With RPBE//rev-vdW-DF2, we obtain for the reaction CuH* → Cu* + H* on Al-terminated θ-CuAl2(001) (remark: the surface itself rearranges) an activation energy from the adsorbed reactant of 0.48 eV.

With HSE06-D3(BJ)//r2SCAN+rVV10, we obtain for the etch step (*O)3Si(CH3) + HF(g) + HF(g) → (*O)3SiF + CH4(g) + HF(g) (HF replacing CH3, with a second HF as the proton's relay) on amorphous SiO2 with 4.1 Si-CH3 per nm² (at the Si that starts bonded to O at 1.62, O at 1.64, O at 1.67 and C at 1.85 Å, whose 1.85 Å bond breaks, 1.45 nm² cell) (remark: not checked against measurements; may include the release of crowding strain; one patch of a glass that a learned potential made; one site of one small amorphous model) an E(separated products) − E(separated reactants) of -1.55 eV, a relative energy of the adsorbed product state (separated reactants = 0) of -1.96 eV and an energy change on desorption of both gaseous product molecules of 0.41 eV.

With HISS, we obtain for N_O in amorphous In-Ga oxide (In:Ga = 2:1) (O site with d(O–Ga) = 1.81 Å and d(O–In) = 2.14, 2.28 Å in the defect-free cell, ε_F at CBM, μ = ½E(N₂) and ½E(O₂)) (remark: a learned potential made the glass; not checked against measurements, and a related check on crystals missed; a single hole may be bound too weakly; one site in one model) an E_form, charge state 0 of 4.45 eV.

With HSE06-D3(BJ)//r2SCAN+rVV10, we obtain for the reaction [C4H9S]* + HfCp2Cl2 → Cl* + [C4H9S]Hf(C5H5)2Cl (HfCp2Cl2 = dichlorobis(cyclopentadienyl)hafnium) at a full inhibitor layer of butanethiol (bound by BuSH + OH* → C4H9S* + H2O; 3.3 per nm²) on amorphous HfO₂ surface with an OH density of 6.7 nm⁻² (simulation cell cross-section 1.19 nm²) (remark: not checked against measurements; an unconfirmed saddle; one patch of a glass that a learned potential made) an apparent activation energy relative to the separated reactants of -0.10 eV and a ΔE‡ (from the adsorbed state) of 0.81 eV.